Relaxed structures from a DFT study of interstitial Cu at the perfect basal screw dislocation in GaN (P63mc)

They can include metastable forms and reference structures, such as a clean host or a free molecule. Learned potentials proposed many of the starting structures, and made any amorphous part.

The defect in the dipole's cell (CuGa288N288, charge +1), relaxed in r2SCAN:
577
Lattice="16.6421 -15.5336 1.5917 16.5744 15.5336 -1.592 0 0 12.7345" pbc="T T T"
N 23.268 7.492 -0.728
Ga 10.365 8.078 -0.62
N 12.206 7.451 -0.469
Ga 21.42 8.114 -0.524
N 21.433 10.056 -0.501
Ga 12.208 10.669 -0.484
N 21.435 4.911 -0.407
Ga 12.218 5.5 -0.409
N 17.738 7.459 -0.405
Ga 15.896 8.093 -0.394
N 15.9 10.042 -0.401
Ga 17.737 10.682 -0.398
N 15.904 4.865 -0.302
Ga 17.736 5.51 -0.312
N 17.733 12.631 -0.327
Ga 15.895 13.264 -0.302
N 12.198 2.266 -0.172
Ga 21.342 2.98 -0.232
N 17.716 2.271 -0.103
Ga 15.882 2.915 -0.125
Ga 17.748 0.321 0.143
N 15.921 -0.318 0.154
Ga 12.234 0.322 0.19
N 3.862 2.273 0.204
N 26.196 2.251 0.175
Ga 29.768 2.914 0.167
N 17.761 -2.908 0.341
Ga 15.924 -2.268 0.311
N 21.435 -0.354 0.255
Ga 24.604 3.187 0.34
N 12.245 -2.906 0.391
N 10.424 -0.318 0.381
Ga 23.285 0.161 0.384
Ga 10.411 -2.259 0.53
Ga 21.442 -2.311 0.451
N 10.41 -5.468 0.635
Ga 7.608 2.903 0.562
N 7.613 4.852 0.614
Ga 26.145 5.596 0.573
Ga 23.307 -4.862 0.674
N 23.299 -2.897 0.658
N 27.012 -5.502 0.948
Ga 6.7 -4.838 0.927
N 24.297 4.971 0.852
Ga 24.208 8.097 0.86
N 6.689 -2.888 0.958
Ga 9.442 5.488 0.971
N 9.43 7.441 0.958
Ga 27.01 -2.271 1.067
N 20.501 7.462 1.086
Ga 13.133 8.087 1.129
N 13.136 10.037 1.112
Ga 20.503 10.683 1.111
N 28.845 -2.913 1.201
Ga 4.852 -2.268 1.17
N 27.006 -0.313 1.207
N 13.145 4.861 1.207
Ga 20.492 5.519 1.204
N 14.974 7.454 1.197
Ga 18.658 8.098 1.18
N 18.664 10.046 1.185
Ga 14.974 10.675 1.192
Ga 6.643 0.352 1.313
N 9.389 2.251 1.251
N 18.664 4.866 1.287
Ga 14.978 5.504 1.274
N 14.97 12.625 1.274
Ga 18.658 13.267 1.272
N 4.836 -0.319 1.385
N 32.534 -0.32 1.445
Ga 28.837 0.315 1.398
Ga 13.127 2.914 1.41
Ga 1.149 0.326 1.473
Cu 22.993 2.174 1.511
N 14.959 2.271 1.479
N 20.458 2.263 1.471
Ga 18.619 2.914 1.474
N 15.016 -13.266 1.707
Ga 18.684 -12.615 1.743
Ga 14.991 0.322 1.728
N 28.819 2.264 1.744
N 13.168 -0.318 1.796
N 18.669 -0.327 1.763
Ga 20.497 0.3 1.81
Ga 4.796 2.924 1.836
N 18.699 -10.665 1.905
Ga 15.03 -10.029 1.905
N 15.004 -2.908 1.916
Ga 18.679 -2.28 1.931
Ga 27.005 2.917 1.913
N 13.191 -10.672 1.957
Ga 20.536 -10.026 1.998
N 15.012 -8.081 1.984
Ga 13.178 -7.435 2.047
Ga 18.692 -7.449 2.009
N 18.688 -5.501 2.007
Ga 15.01 -4.855 1.994
N 20.512 -2.936 2.034
Ga 13.168 -2.264 1.958
Ga 9.441 0.324 1.963
N 6.589 2.241 2.024
N 20.533 -8.078 2.1
N 13.171 -5.491 2.068
Ga 20.529 -4.882 2.086
N 27.005 4.861 2.129
N 9.494 -8.025 2.2
Ga 9.474 -4.844 2.246
N 9.461 -2.898 2.161
N 24.249 -0.349 2.155
Ga 6.663 5.484 2.196
Ga 24.235 -7.457 2.311
N 24.239 -5.499 2.288
Ga 24.239 -2.3 2.287
N 7.635 -5.488 2.496
Ga 26.081 -4.871 2.529
Ga 7.638 -2.25 2.541
Ga 23.278 5.444 2.543
N 23.275 7.408 2.462
N 26.07 -2.919 2.619
N 10.388 4.851 2.603
Ga 10.365 8.076 2.564
N 12.207 7.45 2.714
Ga 21.438 8.086 2.66
N 21.44 10.037 2.682
Ga 12.208 10.666 2.699
N 3.921 -2.902 2.762
Ga 29.775 -2.275 2.818
N 7.683 -0.31 2.755
Ga 26.018 0.316 2.816
Ga 10.374 2.909 2.84
N 21.423 4.856 2.795
Ga 12.218 5.5 2.774
N 17.737 7.457 2.778
Ga 15.895 8.092 2.788
N 15.9 10.041 2.781
Ga 17.738 10.681 2.785
N 15.9 4.864 2.881
Ga 17.732 5.509 2.873
N 17.734 12.629 2.856
Ga 15.896 13.264 2.879
N 2.077 -0.318 3.038
N 29.774 -0.323 2.971
Ga 3.902 0.338 3.025
N 12.198 2.265 3.011
Ga 31.606 0.318 3.052
N 17.701 2.27 3.087
Ga 15.871 2.914 3.059
Ga 21.215 2.934 3.152
N 17.763 -13.263 3.312
Ga 15.936 -12.621 3.315
N 15.913 -0.321 3.339
Ga 17.739 0.319 3.331
N 22.908 2.073 3.295
Ga 29.757 2.91 3.347
Ga 12.234 0.321 3.373
N 3.863 2.272 3.387
N 15.942 -10.672 3.484
Ga 17.779 -10.03 3.503
N 17.758 -2.913 3.528
Ga 15.921 -2.27 3.496
N 21.374 -0.399 3.462
N 25.979 2.254 3.471
N 21.464 -10.66 3.591
Ga 12.276 -10.027 3.577
N 12.247 -8.079 3.643
N 17.77 -8.082 3.594
Ga 15.934 -7.444 3.579
N 15.928 -5.496 3.588
Ga 17.767 -4.863 3.591
N 12.243 -2.91 3.574
Ga 21.422 -2.327 3.642
N 10.424 -0.32 3.564
Ga 21.463 -7.454 3.71
N 21.461 -5.502 3.698
Ga 12.248 -4.852 3.666
Ga 10.409 -2.262 3.713
Ga 23.195 0.21 3.677
Ga 7.609 2.903 3.745
Ga 10.417 -7.42 3.798
N 10.407 -5.481 3.827
N 7.613 4.851 3.798
Ga 26.06 5.498 3.771
N 23.302 -8.095 3.881
Ga 23.301 -4.872 3.864
N 23.28 -2.918 3.859
Ga 24.202 8.079 4.036
N 27.012 -5.505 4.132
Ga 6.7 -4.843 4.11
N 6.689 -2.892 4.141
N 24.231 4.837 4.129
N 9.431 7.44 4.143
Ga 27.013 -2.276 4.249
Ga 9.443 5.487 4.155
Ga 24.228 2.896 4.267
N 20.5 7.462 4.271
Ga 13.133 8.086 4.313
N 13.137 10.035 4.295
Ga 20.505 10.678 4.29
N 28.848 -2.917 4.384
Ga 4.854 -2.269 4.353
N 27.019 -0.324 4.387
N 9.39 2.25 4.434
N 13.143 4.86 4.391
Ga 20.489 5.524 4.394
N 14.974 7.454 4.381
Ga 18.657 8.097 4.362
N 18.665 10.044 4.367
Ga 14.975 10.674 4.375
Ga 6.643 0.352 4.496
N 18.654 4.871 4.474
Ga 14.976 5.504 4.459
N 14.974 12.623 4.456
Ga 18.66 13.265 4.455
N 4.838 -0.32 4.568
N 32.536 -0.321 4.624
Ga 28.841 0.311 4.576
Ga 13.123 2.914 4.595
Ga 1.151 0.325 4.654
N 20.34 2.249 4.725
N 14.954 2.271 4.667
Ga 18.557 2.922 4.693
N 15.007 -13.267 4.888
Ga 18.685 -12.615 4.926
Ga 14.988 0.321 4.914
N 28.815 2.26 4.921
N 13.165 -0.32 4.981
N 18.643 -0.335 4.958
Ga 20.462 0.306 4.997
Ga 4.797 2.924 5.019
N 13.187 -10.677 5.144
N 18.7 -10.666 5.088
Ga 15.025 -10.031 5.089
N 15.001 -2.91 5.101
Ga 13.165 -2.267 5.142
Ga 18.671 -2.282 5.12
Ga 9.441 0.323 5.146
Ga 26.997 2.909 5.064
Ga 20.536 -10.027 5.182
N 15.01 -8.082 5.169
Ga 13.175 -7.441 5.23
Ga 18.693 -7.447 5.194
N 18.688 -5.499 5.193
Ga 15.008 -4.858 5.178
N 20.507 -2.928 5.241
N 6.59 2.241 5.207
N 20.532 -8.079 5.286
N 13.17 -5.496 5.251
Ga 20.528 -4.876 5.279
N 9.459 -2.901 5.345
N 24.275 -0.355 5.306
N 27.003 4.853 5.319
N 9.469 -8.087 5.387
Ga 9.469 -4.847 5.43
Ga 6.664 5.484 5.38
Ga 24.236 -7.458 5.496
N 24.241 -5.503 5.474
Ga 24.241 -2.296 5.466
N 7.633 -5.501 5.675
Ga 26.081 -4.871 5.712
Ga 7.638 -2.251 5.723
Ga 23.265 5.489 5.736
N 23.27 7.439 5.655
Ga 10.366 8.078 5.748
N 26.072 -2.92 5.802
N 10.387 4.851 5.787
Ga 21.432 8.096 5.846
N 3.922 -2.906 5.943
N 7.683 -0.31 5.938
N 12.207 7.45 5.898
N 21.437 10.043 5.867
Ga 12.211 10.665 5.882
Ga 29.78 -2.276 5.998
Ga 26.05 0.306 5.989
N 23.172 2.213 6.043
Ga 10.372 2.909 6.024
N 21.433 4.862 5.968
Ga 12.217 5.5 5.958
N 17.736 7.46 5.963
Ga 15.894 8.093 5.972
N 15.901 10.041 5.965
Ga 17.739 10.68 5.968
N 17.736 12.629 6.039
N 29.785 -0.325 6.149
N 15.897 4.866 6.067
Ga 17.729 5.513 6.06
Ga 15.899 13.263 6.061
N 2.079 -0.319 6.22
Ga 3.903 0.338 6.208
Ga 31.614 0.318 6.231
N 12.196 2.265 6.197
Ga 21.384 2.904 6.199
N 17.67 2.268 6.297
Ga 15.854 2.917 6.256
N 17.763 -13.263 6.493
Ga 15.937 -12.621 6.492
N 15.905 -0.323 6.529
Ga 17.727 0.32 6.522
Ga 29.765 2.914 6.515
N 21.433 -0.334 6.628
Ga 12.232 0.321 6.557
N 3.865 2.272 6.569
N 15.944 -10.672 6.665
Ga 17.779 -10.028 6.686
N 17.754 -2.911 6.719
Ga 15.917 -2.271 6.682
N 10.423 -0.32 6.747
Ga 23.243 0.339 6.749
N 26.014 2.255 6.655
N 21.465 -10.66 6.775
Ga 12.263 -10.027 6.756
N 12.242 -8.08 6.825
N 17.771 -8.08 6.778
Ga 15.934 -7.443 6.761
N 15.928 -5.495 6.772
Ga 12.244 -4.857 6.847
Ga 17.766 -4.86 6.777
N 12.241 -2.913 6.758
Ga 21.45 -2.285 6.821
Ga 21.465 -7.452 6.894
N 21.466 -5.5 6.884
Ga 10.409 -2.261 6.896
Ga 7.608 2.903 6.93
Ga 10.404 -7.439 6.967
N 10.403 -5.492 7.005
Ga 23.304 -4.866 7.047
N 23.289 -2.91 7.041
N 7.613 4.851 6.982
Ga 26.069 5.513 6.951
N 23.302 -8.096 7.066
Ga 24.207 8.1 7.218
N 27.014 -5.503 7.316
Ga 6.7 -4.845 7.29
N 6.689 -2.893 7.323
N 24.238 4.87 7.321
Ga 9.443 5.488 7.339
N 9.432 7.44 7.326
Ga 27.023 -2.281 7.426
Ga 24.25 2.929 7.361
Ga 4.853 -2.27 7.535
N 20.501 7.459 7.453
Ga 13.133 8.087 7.497
Ga 18.659 8.097 7.546
N 13.139 10.036 7.479
Ga 20.503 10.685 7.473
N 28.855 -2.919 7.566
N 27.043 -0.328 7.56
N 9.389 2.251 7.619
N 13.142 4.862 7.575
Ga 14.974 5.506 7.644
Ga 20.495 5.511 7.558
N 14.974 7.455 7.565
N 18.665 10.045 7.552
Ga 14.977 10.674 7.558
N 14.978 12.623 7.639
Ga 18.658 13.268 7.639
Ga 6.643 0.352 7.68
N 18.663 4.869 7.654
N 4.837 -0.321 7.752
N 32.541 -0.321 7.805
Ga 1.155 0.325 7.836
Ga 28.863 0.311 7.753
N 20.448 2.269 7.826
Ga 13.118 2.915 7.783
Ga 18.626 2.917 7.841
N 14.944 2.27 7.859
N 15.014 -13.266 8.066
Ga 18.688 -12.615 8.106
N 18.674 -0.321 8.133
Ga 14.984 0.322 8.101
N 28.846 2.261 8.097
N 13.162 -0.321 8.166
Ga 20.496 0.33 8.167
Ga 4.795 2.924 8.203
Ga 27.044 2.926 8.208
N 13.19 -10.673 8.319
N 18.702 -10.665 8.27
Ga 15.026 -10.028 8.268
N 15 -2.909 8.287
Ga 13.163 -2.267 8.325
Ga 18.683 -2.273 8.299
Ga 9.441 0.324 8.33
Ga 20.538 -10.026 8.365
N 15.01 -8.08 8.351
Ga 13.175 -7.438 8.408
Ga 18.696 -7.442 8.377
N 13.169 -5.493 8.433
N 18.695 -5.492 8.376
Ga 15.007 -4.856 8.361
N 20.523 -2.907 8.414
N 6.588 2.241 8.392
N 20.533 -8.078 8.469
Ga 20.534 -4.861 8.457
N 9.461 -2.898 8.527
N 24.293 -0.315 8.457
N 27.019 4.865 8.494
N 9.47 -8.076 8.573
Ga 9.473 -4.843 8.609
Ga 24.247 -2.267 8.631
Ga 6.664 5.486 8.564
Ga 24.237 -7.457 8.679
N 24.244 -5.501 8.655
N 23.271 7.468 8.837
N 7.636 -5.486 8.859
Ga 26.081 -4.865 8.894
Ga 7.638 -2.25 8.905
Ga 23.263 5.532 8.898
Ga 10.366 8.08 8.931
N 26.074 -2.909 8.982
N 10.387 4.852 8.971
Ga 21.426 8.107 9.025
N 21.436 10.053 9.05
N 3.921 -2.9 9.127
N 7.683 -0.309 9.121
Ga 26.073 0.303 9.146
N 23.179 2.219 9.139
Ga 12.216 5.501 9.143
N 12.207 7.452 9.083
N 17.736 7.459 9.145
N 15.9 10.042 9.15
Ga 12.212 10.666 9.065
Ga 29.785 -2.278 9.18
Ga 10.371 2.909 9.21
N 15.901 4.865 9.248
N 21.441 4.884 9.153
Ga 17.733 5.51 9.237
Ga 15.895 8.093 9.156
Ga 17.737 10.682 9.151
N 17.734 12.631 9.224
Ga 15.896 13.264 9.248
N 29.796 -0.327 9.33
N 2.077 -0.317 9.406
Ga 3.902 0.339 9.392
Ga 31.624 0.318 9.413
N 12.194 2.266 9.383
Ga 15.876 2.915 9.427
Ga 21.394 2.933 9.353
N 17.706 2.271 9.451
N 17.77 -13.263 9.674
Ga 15.947 -12.618 9.669
N 15.918 -0.318 9.708
Ga 12.232 0.322 9.742
Ga 17.745 0.324 9.697
Ga 29.799 2.919 9.686
N 15.947 -10.67 9.844
N 21.453 -0.319 9.808
N 3.862 2.273 9.754
N 26.084 2.266 9.799
Ga 12.278 -10.017 9.932
Ga 17.782 -10.026 9.867
Ga 15.936 -7.44 9.942
N 12.242 -2.909 9.942
N 17.761 -2.905 9.897
Ga 15.922 -2.268 9.862
N 10.422 -0.317 9.931
Ga 23.261 0.347 9.914
N 21.465 -10.659 9.958
N 12.247 -8.072 10.008
N 17.773 -8.078 9.959
N 15.931 -5.492 9.954
Ga 12.247 -4.852 10.03
Ga 17.77 -4.856 9.958
Ga 21.459 -2.277 10.001
Ga 10.413 -7.423 10.143
Ga 21.465 -7.45 10.075
N 21.469 -5.496 10.061
Ga 10.41 -2.258 10.078
Ga 7.607 2.904 10.114
Ga 26.103 5.552 10.122
N 23.302 -8.093 10.249
N 10.406 -5.481 10.187
Ga 23.307 -4.861 10.223
N 23.298 -2.902 10.209
N 7.613 4.852 10.165
Ga 24.37 3.015 10.285
Ga 24.212 8.124 10.399
N 27.014 -5.501 10.497
Ga 6.699 -4.834 10.473
N 6.689 -2.885 10.507
N 24.259 4.908 10.474
Ga 9.442 5.489 10.522
N 9.431 7.442 10.509
Ga 27.029 -2.278 10.605
N 20.498 7.473 10.633
N 28.858 -2.917 10.748
Ga 4.852 -2.266 10.719
N 27.053 -0.322 10.731
Ga 20.486 5.533 10.733
N 14.975 7.455 10.749
Ga 13.133 8.087 10.681
Ga 18.653 8.102 10.728
N 13.137 10.037 10.665
N 18.663 10.049 10.735
Ga 14.975 10.675 10.743
Ga 20.501 10.689 10.658
N 9.387 2.251 10.803
N 13.146 4.861 10.758
N 18.663 4.872 10.835
Ga 14.978 5.505 10.826
N 14.972 12.625 10.825
Ga 18.657 13.269 10.823
N 4.836 -0.318 10.936
Ga 28.877 0.309 10.932
Ga 6.642 0.353 10.863
N 32.535 -0.319 10.997
Ga 1.15 0.326 11.023
N 14.96 2.272 11.034
N 20.451 2.274 10.981
Ga 13.128 2.914 10.963
Ga 18.623 2.921 11.012
N 15.036 -13.267 11.245
Ga 18.685 -12.615 11.292
N 13.168 -0.318 11.348
N 18.684 -0.319 11.313
Ga 14.991 0.324 11.28
Ga 20.508 0.33 11.348
N 28.898 2.258 11.263
Ga 15.036 -10.025 11.45
Ga 4.794 2.924 11.387
Ga 27.128 2.94 11.353
N 13.201 -10.668 11.497
N 18.7 -10.665 11.454
Ga 20.537 -10.025 11.548
N 15.015 -8.077 11.533
Ga 15.011 -4.853 11.544
N 15.004 -2.906 11.468
Ga 13.167 -2.264 11.508
Ga 18.685 -2.272 11.48
Ga 9.44 0.324 11.515
Ga 13.182 -7.432 11.59
Ga 18.695 -7.444 11.56
N 13.172 -5.488 11.616
N 18.694 -5.494 11.558
Ga 20.534 -4.868 11.635
N 20.523 -2.915 11.584
N 24.313 -0.328 11.625
N 6.588 2.242 11.575
N 20.533 -8.077 11.651
N 9.462 -2.89 11.71
N 27.034 4.879 11.663
Ga 6.663 5.486 11.747
N 9.478 -8.05 11.754
N 24.244 -5.495 11.837
Ga 9.476 -4.833 11.791
Ga 24.259 -2.295 11.802
Ga 24.236 -7.454 11.861
N 7.639 -5.47 12.042
Ga 26.085 -4.867 12.077
Ga 7.637 -2.248 12.09
Ga 23.252 5.571 12.06
N 26.082 -2.911 12.162
N 10.387 4.852 12.154
N 3.92 -2.897 12.311
N 7.683 -0.308 12.306
Ga 26.092 0.3 12.317
N 23.139 2.217 12.349
Ga 29.777 -2.275 12.37
Ga 10.373 2.909 12.392
N 29.776 -0.323 12.528
N 2.076 -0.316 12.591
Ga 3.901 0.339 12.577
Ga 31.609 0.318 12.606
N 17.765 -13.262 12.862
Ga 15.939 -12.621 12.864
N 15.944 -10.671 13.032
N 21.464 -10.659 13.142
Ga 12.297 -10.01 13.114
Ga 17.78 -10.029 13.052
N 17.771 -8.081 13.143
Ga 15.935 -7.441 13.128
N 15.93 -5.492 13.138
Ga 17.769 -4.859 13.141
N 12.255 -8.066 13.19
N 21.469 -5.498 13.243
Ga 12.252 -4.847 13.215
Ga 21.465 -7.452 13.258
Ga 10.425 -7.403 13.325
N 23.302 -8.094 13.431
